formula & symmetry & case & theory & remark & result \\
\hline
intermetallic NiCu2 & P-3m1, #164 & - & r2SCAN & - & length of lattice vector a 2.493 Å; length of lattice vector c 6.143 Å; mass per unit volume 9.332 g/cc; mean distance to the closest neighbouring atom 2.489 Å; minimum interatomic distance 2.489 Å \\
LuH2Br & R-3m & sheet, 2 layers & HSE06+D3 & - & cleavage energy 0.20 J/m^2 \\
intermetallic In3Sn & P4/mmm, #123 & Pb replacing Sn, 1 in 8 & PBEsol & - & length of lattice vector a 4.779 Å; ⟨d_NN⟩ (dopant site, 12-fold coordination) 3.356 Å; relative variation of the volume per atom 0.507 % \\
intermetallic La4Au3Ag & Pm, #6 & - & PBEsol & - & near-Fermi-level density of states (DOS, window half-width ≈ 0.4 eV) 0.887 states/eV per atom \\
sodium scandium bismuth oxide (NaSc2BiO6) & R3, #146 & neutral Na on the Bi site, 40-atom cell & PBEsol & - & total magnetic moment per cell 4 Bohr magnetons; largest single-site spin moment (m_max) 0.602 Bohr magnetons \\
CdZn3S3Se & Cm, #8 & (010) face, 9.8 Å film & r2SCAN & - & EA 3.62 eV \\
gold indium antimonide (Au3In4Sb2) & Immm, #71 & (010) face, 4.7 Å film & mBEEF & doubtful & near-Fermi-level density of states (DOS, window half-width ≈ 0.2 eV) 0.350 states/eV per atom \\
Cu3Au-type VIr3 & - & Ti replacing vanadium, 1 in 8 & r2SCAN & - & length of lattice vector a 3.815 Å; ⟨d_NN⟩ (dopant site, 12-fold coordination) 2.721 Å; relative variation of the volume per atom 0.407 % \\